Simulation summary

CCSD(T)//ωB97X-D3(BJ) gives dissociative electron ionisation of an isolated SbClBr2 molecule giving neutral SbBr2, Cl⁺ and 2 outgoing electrons (remark: not checked against measurements) a thermodynamic energy threshold E_thr at 0 K of 16.18 eV.

PBE0-D3(BJ)//ωB97X-D3(BJ) predicts that the gas-phase dissociative ionization e⁻ + Hf(CH2Ph)Cl3 → HfCl3 + CH2Ph⁺ + 2 e⁻ (remark: not checked against measurements) has a thermodynamic energy threshold E_thr at 0 K of 10.20 eV.

r²SCAN-D4//ωB97X-D3(BJ) gives the electron-impact fragmentation of IrI(CO)3 gas into the cation Ir(CO)3⁺ and the atomic anion I⁻ (remark: not checked against measurements) a thermodynamic energy threshold E_thr at 0 K of 7.86 eV.

PBE0-D3(BJ)//ωB97X-D3(BJ) predicts that the gas-phase DEA reaction SiH(OSiH3) + e⁻ → Si(OSiH3)⁻ + H (remark: not checked against measurements) has a thermodynamic energy threshold E_thr at 0 K of 2.11 eV.

B2GP-PLYP-D3(BJ)//ωB97X-D3(BJ) predicts that the gas-phase dissociative ionization e⁻ + Si(NEt2)(OMe)2 → Si(NEt2)(OMe) + OCH3⁺ (rearranged) + 2 e⁻ (remark: not checked against measurements) has a thermodynamic energy threshold E_thr at 0 K of 9.96 eV.

B2GP-PLYP-D3(BJ)//ωB97X-D3(BJ) gives the gas-phase dissociative ionization e⁻ + B(allyl)Cl2 → BCl2⁺ + allyl + 2 e⁻ (remark: not checked against measurements) a thermodynamic energy threshold E_thr at 0 K of 11.07 eV.

CCSD(T)//ωB97X-D3(BJ) gives OH⁻ formation from GeH2(OH) by gas-phase DEA with loss of neutral GeH2 (remark: not checked against measurements) a thermodynamic energy threshold E_thr at 0 K of 1.37 eV.

CCSD(T)//ωB97X-D3(BJ) predicts that the gas-phase dissociative electron attachment e⁻ + GaCl(OEt) → GaCl + OEt⁻ (remark: not checked against measurements) has a thermodynamic energy threshold E_thr at 0 K of -0.14 eV.